{"formula": "IrO2", "sg": "P42/mnm", "case": "dissolved Ga, rich limits set by the pure elements or spontaneous vacancies, ignoring other compounds", "xc": "optB86b-vdW on r²SCAN geometries", "remark": "the same calculation in r2SCAN missed its lab check", "activation energy for Ir-vacancy-mediated diffusion at equilibrium under Ir-rich conditions, referenced to the most stable site [eV]": 7.70, "activation energy for Ir-vacancy-mediated diffusion at equilibrium under O-rich conditions, referenced to the most stable site [eV]": 4.86}